First-principles data

formula & space group & expt. & theory & computed band gap [eV] \\
\hline
triclinic In17RuMo2SbO36 & P1 & - & DFT-HSE06 & 2.40 \\
LaSbI6 & P1 & - & DFT-HSE06 & 2.84 \\
orthorhombic SiO2 (silica) & P212121 & SiO2 (hexagonal, P3121): band gap = 8.9 eV (direct) & DD-r2SCANH & 10.58 \\
trigonal Sc8C3O6 & P-31m & - & DFT-HSE06 & 1.20 \\
hexagonal Ba3Te2O9 & P63/mmc & - & DFT-r2SCAN & 3.61 \\
monoclinic CuCrP2Se6 (copper chromium selenophosphate) & C2 & - & DFT-HSE06 & 1.37 \\
trigonal Ba2SrMgSi2O8 & P-3m1 & - & DD-RSH-CAM with spin-orbit coupling & 8.19 \\
monoclinic Mg3NiSi4P8 & C2 & - & DFT-r2SCAN & 0.32 \\
orthorhombic ScAlTe3 & Cmc21 & - & G0W0 with spin-orbit coupling & 1.71 \\
LiMgFeCr2NbO8 & C2/m & - & DFT-r2SCAN & 0.44 \\
foordite tin niobate & - & optical gap = 2.3 eV (powder, diffuse reflectance) & DFT-HSE06 & 2.50 \\
triclinic Ag16Hg8PdGe8S31 & P1 & - & r2SCANh & 1.82 \\
monoclinic LaYI2Cl4 & C2 & - & DFT-HSE06 & 4.71 \\
triclinic Ge4SeS3 & P-1 & - & DFT-HSE06 & 1.63 \\
orthorhombic Hf2Sn3O10 & Cmmm & - & DD-r2SCANH with spin-orbit coupling & 4.42 \\
orthorhombic BaCO3·H2O & Ama2 & - & DFT-HSE06 & 6.45 \\
rhombohedral MgFeGe2O6 & R3 & - & DFT-HSE06 & 2.95 \\
triclinic Mg3Si4O10(OH)2 & P-1 & - & DFT-r2SCAN & 6.14 \\
cubic ZnBe3Se4 & P-43m & - & DFT-HSE06 & 3.56 \\
monoclinic Cs3LiCu2MgTe4 & C2/m & - & DFT-HSE06 & 1.85 \\
CdZn19Sn20N40 & P1 & - & DFT-HSE06 & 1.38 \\
MgCoIr & Cmcm & - & DFT-PBEsol & 0.00 \\
monoclinic Zn2NHF2 & Cc & - & DFT-HSE06 & 3.74 \\
Cs5BC5 & C2221 & - & DFT-HSE06 & 0.00 \\